When intermetallic AgAu5In2 (C2) is calculated with r2SCAN meta-GGA (remark: doubtful: the cell and its end members may not have kept one structure), the energy relative to the composition-weighted average of Ag3In and Au3In in their I4/mmm forms is -19.93 meV/atom.